Calculated properties

r2SCAN predicts that a Ga DB (Sb_2O back-bonded) near Al2O3/GaSb(001) with Ga termination (0.2 Å into the GaSb from interface 1, the upper cation-terminated (001) face of GaSb against Al2O3, total charge +1, reaction: Ga-H + H on an anion → bare Ga + H2) (remark: one path at one site in one model; the reactants have a lower arrangement; not checked against measurements) has a forward reaction barrier of 0.27 eV and a reaction energy (negative = exothermic) of 0.13 eV.
r2SCAN predicts that the O interstitial in PtAl2 (Fm-3m, No. 225) (lowest-energy site, O coordinated by 3 Al, host Pt atoms relaxed off their lattice sites, O2(g) reference) (remark: not checked against measurements; the lowest interstitial has a host atom off its site, which may take a high barrier to reach; in the undisturbed crystal it would dissolve less, bind to vacancies more strongly and perhaps move faster) has an energy of solution ΔE_sol (ZPE not included) of -2.34 eV and an E_sol (with ZPE) of -2.32 eV.
DD-PBE0 on HSE06 geometries gives Sn on Ga's site next to a vacancy of Ga in β-Ga2O3 (C2/m) (charge 0, spin 1, on the Ga site with 4 O at a mean 1.84 Å and the Ga site with 4 O at a mean 1.84 Å, about C2h symmetry) a net unpaired spin on all gallium atoms combined of -0.03 electrons, a net unpaired spin on all oxygen atoms combined of 2.03 electrons and a net unpaired spin on all tin atoms combined of 0.00 electrons.
RPBE predicts that a single Ag adatom on Au(100) (remark: the same calculation in r2SCAN+rVV10 missed its lab check on barriers) has an adatom migration barrier for hopping in the most favorable direction of 0.448 eV and an exchange diffusion barrier with a surface atom of 0.305 eV.
HSE06 gives interstitial hydrogen in amorphous indium zinc oxide (In:Zn = 1:2) (number of atoms: 156, sample index: 7) (remark: a learned potential made the glass; the activation energy is too high, to judge by measurements; corrected for the glass's own relaxation) a long-range diffusion barrier relative to the most stable site, q = +1 of 1.00 eV.
HSE06 gives substitutional vanadium in diamond-cubic Ge (ground-state configuration in each charge state) a relaxation volume in charge state -1 with the Fermi level at the valence band maximum of 5.6 Å³, a defect relaxation volume in charge state -1 at EF = E_CBM of -2.5 Å³, a change in formation energy per unit tensile biaxial strain in the (001) plane for charge state -1 with the Fermi level at the valence band maximum of -33 meV/% and a first derivative of the defect formation energy with respect to tensile strain, [110] uniaxial stress, q = -1, Fermi level pinned at the top of the valence band of -16 meV/%.
PBEsol ΔSCF on r2SCAN geometries predicts that a defect pair of substitutional Y on the Hf site and Si on the Hf site in zircon-type HfSiO4 (charge -1, atom: O with 2 Si at 1.63 to 1.72 Å and 1 Y at 2.25 Å, 1.7 Å from the defect) (remark: such values missed their lab check) has an EB(O 1s) − EB(O 1s, perfect crystal) of 0.65 eV.
HSE06 on r2SCAN geometries gives a Zn atom (bonded to 4 O at 1.96 to 2.06 Å) (the highest in coupling of 3 such) in amorphous Ga-Zn-O with Ga:Zn = 1:5 (pristine structure from quench run 4) (remark: such values missed their lab check; a learned potential made the glass) a QCC C_Q for Zn-67 of 22.7 MHz.
r2SCAN+rVV10 on rescaled r2SCAN geometries predicts that one O atom captured by the C monovacancy in Mo2C (Pbcn, No. 60) (O coordinated by 6 Mo) (remark: not checked against measurements; the lowest interstitial has a host atom off its site, which may take a high barrier to reach; in the undisturbed crystal it would dissolve less, bind to vacancies more strongly and perhaps move faster) has an interstitial O–vacancy binding energy without zero-point correction (positive = attractive) of 1.36 eV and an O–vacancy binding energy (relative to interstitial O, positive for attraction, with r2SCAN ZPE correction) of 1.41 eV.
r2SCAN predicts that an O atom (bonded to 1 In and 2 Ga at 1.82 to 2.11 Å) (the higher in coupling of 2 such) in amorphous In-Ga-O with In:Ga = 1:5 (pristine structure from quench run 6) (remark: such values missed their lab check; a learned potential made the glass) has a C_Q(¹⁷O) of 5.11 MHz and an EFG asymmetry parameter η of 0.26.
rev-vdW-DF2 gives an ordered monolayer of C6H6O (R-OH → RO* + H*, R = phenyl, H* on a surface anion) on adsorbate-free rutile-type GeO2(110) (molecular coverage 3.74 nm⁻², 2 per periodic cell) (remark: sensitive to the slab's thickness) an average number of bonds between adsorbate and surface, Nb of 1 per molecule and an avg. bond length, adsorbate O to substrate Ge of 1.92 Å.
PBEsol predicts that the Si adatom on the (0001) surface of Ru (P6_3/mmc, No. 194) (unreconstructed stepped (01-19) slab, B-type steps (close-packed, triangular microfacet) alternating with A-type, terraces 10.5 Å wide on average, Si adatom on an fcc site at the centre of the terrace, 3-fold coordinated by terrace Ru, 8.1 Å of step per adatom) has a vertical distance above the unrelaxed terrace plane of 1.76 Å and a shortest Si-Ru interatomic distance of 2.37 Å.